Simulation summary

Li2Mg2HfO5 (C2/m) was studied in r²SCAN, where its bulk modulus equals 128 GPa.
Within r2SCAN+U, Y11PdW12O48 (Pm) is found to have a bulk modulus of 183 GPa.
Al16O23 (C2) was studied in r2SCAN+rVV10, where its bulk modulus equals 247 GPa.
Within r2SCAN+U, Cs2KCrF6 (Fm-3m) is found to have a bulk modulus of 41 GPa.
Within r2SCAN+rVV10, Nb4In2C3 (P-3m1) is found to have a bulk modulus of 181 GPa.
Within r2SCAN+rVV10, Sc4Zr9S24 (P-31m) is found to have a bulk modulus of 40 GPa.
Within r²SCAN, La6Th2O8Te5 (I4/mmm) is found to have a bulk modulus of 63 GPa.
Cd2BeSe3 (Cmc21) was studied in r2SCAN+rVV10, where its bulk modulus equals 62 GPa.
LaRu2ZnP (P4/nmm) was studied in r²SCAN, where its bulk modulus equals 151 GPa.
Experimentally, BeTe (F-43m) has a bulk modulus of 66.8 GPa. beryllium telluride (P63mc) was studied in r²SCAN, where its bulk modulus equals 59 GPa.
Sc3Sb2Se (Immm) was studied in r²SCAN, where its bulk modulus equals 74 GPa.
Within r2SCAN+rVV10, Pb2Sc5Zr2N6 (P63/mmc) is found to have a bulk modulus of 132 GPa.